Computed values

r2SCAN+rVV10 run on SiO2 (amorphous, F coverage 4.1 nm⁻²), etch step (*O)2SiF2 + CF2(g) → (*O)SiF2-CF2-*O (CF2 inserting into the Si-O back bond; once the site has reacted with 1 HF), at a site with one Si that starts bonded to F at 1.56, F at 1.57, O at 1.60 and O at 1.60 Å, whose 1.60 Å bond breaks, 1.45 nm² cell (remark: not checked against measurements; one patch of a glass that a learned potential made; one site of one small amorphous model; the surface is metastable, as it has a lower form) finished: initial-state adsorption energy E_ad (negative for binding) = -0.28 eV, E_rxn (product minus isolated reactants) = -0.89 eV
rev-vdW-DF2//r2SCAN+rVV10 run on fivefold-coordinated site on the α-AlF3 (01-12) surface, ligand transfer F* + BCl3 → Cl* + BFCl2, which hands Cl to a top Al atom (originally bonded to 5 F; already with 1 Cl in place of as many F), 1.92 nm² cell (remark: not checked against measurements; other bonds change too) finished: binding energy of the reactant on the surface before reaction (negative if bound) = -0.57 eV
r2SCAN+rVV10 run on bare monoclinic WO3(001), reaction H2S → SH* + H* (dissociative adsorption), 1.08 nm² cell (remark: not checked against measurements) finished: pre-reaction adsorption energy, negative when bound = -0.88 eV, energy change on going from the separated reactants to the product = 0.06 eV
HSE06-D3(BJ)//r2SCAN+rVV10 run on β-Si3N4(0001) (NH2: 6.0/nm², NH: 6.0/nm²), reaction N-SiH(NH2)2* + NH3 → N-Si(NH2)3* + H2 (co-reactant's ligand exchange; following N-H* + SiH2Cl2 → N-SiH2Cl* + HCl and then N-SiH2Cl* + NH3 → N-SiH2(NH2)* + HCl and then N-SiH2(NH2)* + NH3 → N-SiH(NH2)2* + H2; the grafted Si is bonded to one NH of the surface), 1.50 nm² cell (remark: not checked against measurements) finished: reactant E_ad (negative for exothermic adsorption) = -0.37 eV, energy of reaction ΔE_r (reactants and products both separated) = -0.41 eV, E(separated products) − E(separated reactants) at the best site found = -0.45 eV, pre-desorption reaction energy E_rxn (vs. separated reactants) = -0.50 eV, energy required to desorb the gaseous product = 0.09 eV
HSE06-D3(BJ)//r2SCAN+rVV10 with a ωB97M-V cluster correction run on H-terminated Si(100)-(2×1) (one H per dimer atom), etch step (*O)(*Si)(*SiH)SiH + HCl(g) → (*O)(*SiH)SiHCl + *SiH (HCl breaking the Si-Si back bond; O inserted in one of its back bonds), 1.18 nm² cell (remark: not checked against measurements) finished: initial-state adsorption energy E_ad (negative for binding) = -0.30 eV
rev-vdW-DF2//r2SCAN+rVV10 run on diamond(100)-(2×1), with one H on each dimer atom, etch step (*C)2(*CH)CH + HCl(g) → (*C)2(*CH)CCl + H2(g) (HCl replacing H), 1.01 nm² cell (remark: not checked against measurements) finished: initial-state adsorption energy E_ad (negative for binding) = -0.13 eV, energy of reaction for infinitely separated reactants and products = 0.50 eV, energy change on forming the adsorbed products from the separated reactants = 0.45 eV, E_des of the gaseous product = 0.05 eV
RPBE//r2SCAN+rVV10 run on bare rutile GeO2(110), etch step *GeF3 + HF(g) → *GeF3-F + H (on 1 O) (HF splitting its H-F bond; once the site has reacted with 3 HF), 1.07 nm² cell (remark: not checked against measurements; sensitive to the slab's thickness) finished: initial-state adsorption energy E_ad (negative for binding) = -0.04 eV, E_rxn (product minus isolated reactants) = -0.44 eV
r2SCAN+rVV10 run on clean InN(000-1)-2×2 with In adatoms, reaction In(CH3)3(g) → In(CH3)2* + CH3* (dissociative adsorption; In(CH3)2 goes to the N rest atom and CH3 to the In adatom) at an adatom and the nearest rest atom (bare In and bare N), 1.30 nm² cell (remark: not checked against measurements) finished: pre-reaction adsorption energy, negative when bound = -2.56 eV, energy change on going from the separated reactants to the product = -3.35 eV
RPBE//r2SCAN+rVV10 run on Si0.5Ge0.5(100)-(2×1), with one H on each dimer atom, etch step (*Ge)2(*SiH)Ge• + CF4(g) → (*Ge)2(*SiH)GeF + CF3(g) (the dangling bond taking F from CF4), 1.22 nm² cell (remark: not checked against measurements; one random arrangement of the alloy) finished: initial-state adsorption energy E_ad (negative for binding) = 0.18 eV, energy of reaction for infinitely separated reactants and products = 0.61 eV, energy change on forming the adsorbed products from the separated reactants = 0.80 eV, E_des of the gaseous product = -0.19 eV
RPBE//r2SCAN+rVV10 run on hydroxylated rutile SnO2(110) with 4.7 terminal and 4.7 bridging OH groups per nm², reaction O-H* + SnH4 → O-SnH3* + H2 (first ligand exchange), 1.29 nm² cell (remark: not checked against measurements; sensitive to the slab's thickness) finished: pre-reaction adsorption energy, negative when bound = 0.19 eV, E_rxn (separated products vs. separated reactants) = 0.21 eV, energy of the separated products relative to the separated reactants, at the best site found = 0.21 eV, pre-desorption reaction energy, from separated reactants to adsorbed products = 0.23 eV, ΔE_des of the gaseous product = -0.02 eV
r2SCAN+rVV10 run on clean (001) surface of InAs in the β2(2×4) structure, reaction SiH4(g) → SiH3* + H* (dissociative adsorption; SiH3 goes to the As atom and H to the In atom) at a threefold atom at the trench's edge and the dimer atom that it bears (bare In and bare As), 2.96 nm² cell (remark: not checked against measurements) finished: pre-reaction adsorption energy, negative when bound = -0.36 eV, energy change on going from the separated reactants to the product = -0.44 eV
rev-vdW-DF2//r2SCAN+rVV10 run on amorphous Al2O3 (7.2 OH/nm²), etch step *Al + *OH + HF(g) → *Al-F + H2O(g) (HF turning OH into H2O), 1.11 nm² cell (remark: not checked against measurements; one patch of a glass that a learned potential made; other bonds change too; the surface is metastable, as it has a lower form) finished: binding energy of the reactant on the surface before reaction (negative if bound) = -0.90 eV, reaction energy at infinite separation of both reactants and products = 0.19 eV, energy of the adsorbed product state with respect to the separated reactants = -0.61 eV
HSE06-D3(BJ)//r2SCAN+rVV10 run on 4H-SiC(0001) with all other sites capped by H, reaction H(g) + SiH2Cl* → SiH2* + HCl(g) (abstraction by a radical) at a surface Si atom, a neighbouring Si bears H, 0.98 nm² cell (remark: not checked against measurements) finished: pre-reaction adsorption energy, negative when bound = 0.00 eV, E_rxn (separated products vs. separated reactants) = -0.14 eV, pre-desorption reaction energy, from separated reactants to adsorbed products = -0.29 eV, ΔE_des of the gaseous product = 0.15 eV
RPBE//r2SCAN+rVV10 run on clean (001) surface of GaAs in the β2(2×4) structure, reaction Sb(CH3)3(g) → Sb(CH3)2* + CH3* (dissociative adsorption) at the two atoms of one dimer (bare As and bare As), the dimer is a top one, 2.55 nm² cell (remark: not checked against measurements; the adsorbed state is at another site) finished: pre-reaction adsorption energy, negative when bound = -0.21 eV
rev-vdW-DF2//r2SCAN+rVV10 run on bare Ir(111) surface, reaction SiMe3(NMe2) → SiMe3* + NMe2* (dissociative adsorption), 1.02 nm² cell (remark: not checked against measurements; a structure isn't fully relaxed) finished: pre-reaction adsorption energy, negative when bound = -1.08 eV, energy change on going from the separated reactants to the product = -0.96 eV
ωB97M-V//r2SCAN+rVV10 run on H/AlN(0001), reaction InCH3(g) + H* → InH(CH3)* (insertion in a surface bond) at a surface Al atom, H on three top atoms in four, 1.00 nm² cell (remark: not checked against measurements) finished: pre-reaction adsorption energy, negative when bound = -2.62 eV
HSE06-D3(BJ)//r2SCAN+rVV10 with a ωB97M-V cluster correction run on Ge(111) with a monolayer of H (one on each outermost Ge atom), etch step (*Ge)SiF3 + HCl(g) → *GeH + SiClF3(g) (HCl breaking the last Si-Ge back bond), 1.25 nm² cell (remark: not checked against measurements) finished: initial-state adsorption energy E_ad (negative for binding) = -0.20 eV, energy of reaction for infinitely separated reactants and products = -0.51 eV, energy change on forming the adsorbed products from the separated reactants = -0.74 eV, E_des of the gaseous product = 0.23 eV
rev-vdW-DF2//r2SCAN+rVV10 run on bare Au(111) surface, reaction NH3 → NH2* + H* (dissociative adsorption), 1.16 nm² cell (remark: not checked against measurements) finished: pre-reaction adsorption energy, negative when bound = -0.57 eV, energy change on going from the separated reactants to the product = 1.36 eV, E(product, best site found) − E(separated reactants) = 0.95 eV
rev-vdW-DF2//r2SCAN+rVV10 run on amorphous HfOF2, ligand transfer F* + AlCl(CH3)2 → Cl* + AlF(CH3)2, which hands Cl to a top Hf atom (originally bonded to 6 F), 1.39 nm² cell (remark: not checked against measurements; one site of one small amorphous model) finished: binding energy of the reactant on the surface before reaction (negative if bound) = -1.64 eV, reaction energy at infinite separation of both reactants and products = 0.03 eV, energy of the adsorbed product state with respect to the separated reactants = -1.73 eV, energy change on desorption of the gaseous product = 1.75 eV
r2SCAN+rVV10 run on hydroxylated monoclinic HfO2(-111), with 2.3 terminal OH and 2.3 bridging OH per nm², reaction O-BCl2* + H2O → O-BCl(OH)* + HCl (co-reactant's ligand exchange; following O-H* + BCl3 → O-BCl2* + HCl; the grafted B is bonded to two O of the surface), 1.31 nm² cell (remark: not checked against measurements; the reference surface relaxed to a lower form) finished: reactant E_ad (negative for exothermic adsorption) = -1.30 eV, E(separated products) − E(separated reactants) at the best site found = -0.28 eV
rev-vdW-DF2//r2SCAN+rVV10 run on clean GaN(10-10), reaction Ga(CH3)3(g) → Ga(CH3)2* + CH3* (dissociative adsorption; Ga(CH3)2 goes to the N atom and CH3 to the B atom) at two bonded surface atoms (bare B and bare N), 1.32 nm² cell (remark: not checked against measurements) finished: pre-reaction adsorption energy, negative when bound = -1.16 eV, energy change on going from the separated reactants to the product = -0.99 eV
RPBE//r2SCAN+rVV10 run on θ-TaN(0001) capped by a complete NH layer in place of the next N plane, reaction N-Ta(NMe2)4* + H → N-Ta(NMe2)3(NMeCH2)* + H2 (hydrogen abstraction by a radical; following N-H* + Ta(NMe2)5 → N-Ta(NMe2)4* + HNMe2; the grafted Ta is bonded to one N of the surface), 0.89 nm² cell (remark: not checked against measurements; its electronic state is in doubt) finished: pre-reaction adsorption energy, negative when bound = 0.05 eV, E_rxn (separated products vs. separated reactants) = -1.03 eV, pre-desorption reaction energy, from separated reactants to adsorbed products = -1.00 eV, ΔE_des of the gaseous product = -0.03 eV
HSE06-D3(BJ)//r2SCAN+rVV10 run on NiCl2(10-14) surface, ligand transfer Cl* + HBr → Br* + HCl, which hands Br to a top Ni atom (originally bonded to 5 Cl), 1.44 nm² cell (remark: not checked against measurements) finished: binding energy of the reactant on the surface before reaction (negative if bound) = -0.37 eV, reaction energy at infinite separation of both reactants and products = -0.17 eV, energy of the adsorbed product state with respect to the separated reactants = 0.82 eV
rev-vdW-DF2//r2SCAN+rVV10 run on β-ZrF4(100) with one added ZrF4 unit, ligand transfer F* + AlCl3 → Cl* + AlFCl2, which hands Cl to the added Zr atom (originally bonded to 6 F), 1.54 nm² cell (remark: not checked against measurements) finished: binding energy of the reactant on the surface before reaction (negative if bound) = -1.52 eV, reaction energy at infinite separation of both reactants and products = 0.03 eV, energy of the adsorbed product state with respect to the separated reactants = -0.91 eV, energy change on desorption of the gaseous product = 0.94 eV